crystal & space group & method & electron effective mass m* [mₑ] \\
\hline
CsLiCdO2 & C2/m, monoclinic & DFT (r2SCAN) & 0.35 \\
Ge2SSe & Pmc21 & SCAN & 0.24 \\
SbTeBr & P3m1, trigonal & DFT-LDA & 0.16 \\
NaRhS2 & P-3m1, trigonal & hybrid DFT (HSE06) & 0.39 \\